Task: estimate the r2SCAN+rVV10 result for Me2AlCl on bare GaSb(110) (undissociated, 0.63 molecules/nm²).
Answer: shortest bond from adsorbate Al to surface Sb 2.78 Å, shortest bond from adsorbate Cl to surface Ga 2.49 Å, largest change in Al-Cl bond length on adsorption 0.169 Å and largest change in Al-C bond length on adsorption 0.029 Å